DFT results

Compound & System & Functional & Remark & Result \\
\hline
free pair of neutral arsenic and bromine atoms & screened-to-unscreened ratio of the internuclear potential, for the lowest state found & scalar-relativistic r²SCAN & not checked against measurements & interatomic screening function at 0.6 Å separation 0.0379; interatomic screening function at 0.7 Å separation 0.0245; interatomic screening function at 0.8 Å separation 0.0163; interatomic screening function at 0.9 Å separation 0.0113; interatomic screening function at 1 Å separation 0.00808; interatomic screening function at 1.1 Å separation 0.00583 \\
free pair of neutral yttrium and tellurium atoms & screened-to-unscreened ratio of the internuclear potential, for the lowest state found & scalar-relativistic r²SCAN & not checked against measurements & interatomic screening function at 1.4 Å separation 0.00264; interatomic screening function at 1.5 Å separation 0.00196; interatomic screening function at 1.6 Å separation 0.00142; interatomic screening function at 1.8 Å separation 0.000646; interatomic screening function at 2 Å separation 0.000150; interatomic screening function at 2.2 Å separation -0.000142 \\